Simulation summary

## hexagonal GeHf2N in P6_3/mmc, #194
DFT-r2SCAN results
unscreened Drude plasma energy: 6.12 eV
minimum Drude plasma frequency over polarization directions: 4.11 eV
plasmonic FOM (−Re ε/Im ε) at 633 nm: 0.18
solar energy absorption of an opaque layer: 37 %
visible transmittance T_vis at a film thickness of 10 nm: 25 %
average interband contribution to Im(ε) in the 800–2500 nm range: 31

## monoclinic InMg8Ni2 in C2/m, #12
DFT-r2SCAN results
lightness in the CIE L*a*b* color space: 89
a* coordinate in CIELAB color space: 0.00
b* coordinate in CIELAB colour space: -1
chroma (C*_ab): 1